DFT results

1. D022 Al3Ti(112) under a thin melt-quenched TiN layer, 44 atoms/nm² layer, averaged over 2 samples, 110 Å² surface cell: r²SCAN (remark: a learned potential made the layer) mean Al-N bond length at the interface with the substrate, added-atom bonds only 2.01 Å, mean Al-Ti bond length at the interface with the substrate, added-atom bonds only 2.83 Å, mean Ti-N bond length at the interface with the substrate, added-atom bonds only 2.13 Å, mean adsorbate–surface bond length d(Ti–Ti) 3.03 Å